formula, space group, system, measured, method, remark, result
AlGa4InN6, P3m1, -, -, DFT (PBEsol), doubtful, "mean high-frequency relative permittivity 6.185; direction-averaged lattice contribution to the thermal conductivity at 300 K 80.74 W m⁻¹ K⁻¹; lattice thermal conductivity perpendicular to the c axis at 300 K 101.9 W m⁻¹ K⁻¹; lattice thermal conductivity κ_L along c at 300 K 38.42 W m⁻¹ K⁻¹; isotopically pure lattice thermal conductivity κ_pure at 300 K, averaged over x, y and z 87.51 W m⁻¹ K⁻¹; directionally averaged long-wavelength refractive index 2.487"
HgRbTlTe, F-43m, -, -, DFT (PBEsol), doubtful, mean high-frequency relative permittivity 12.32; directionally averaged long-wavelength refractive index 3.509
YKS2, P-3m1, -, -, r2SCAN+D3(BJ), -, mean high-frequency relative permittivity 4.359; directionally averaged long-wavelength refractive index 2.088; optical anisotropy Δn (n_e − n_o) -0.230
Hg2MgS3, Cmc21, -, -, DFT (PBEsol), doubtful, mean high-frequency relative permittivity 7.333; directionally averaged long-wavelength refractive index 2.708
Sr2BaAs2, P-3m1, -, -, DFT (LDA), -, mean high-frequency relative permittivity 7.957; directionally averaged long-wavelength refractive index 2.821
silver aluminum disulfide, P3m1, -, "AgAlS2 (chalcopyrite, I-42d): refractive index = 2.3", HLE16, -, mean high-frequency relative permittivity 5.606; directionally averaged long-wavelength refractive index 2.368
Ti2PtNiGe2, R3m, "+2% uniaxial strain along [0001], other dimensions held", -, DFT (PBEsol), doubtful, mean high-frequency relative permittivity 21.32; directionally averaged long-wavelength refractive index 4.618
CuNaC2, P4/mmm, -1% uniaxial strain along [100], -, DFT (r2SCAN), doubtful, mean high-frequency relative permittivity 4.576; directionally averaged long-wavelength refractive index 2.139